DFT results

DFT-PBEsol run on monoclinic Mg2Cd2HgSeTe4 (Cm, No. 8) finished: formation energy = -0.54 eV/atom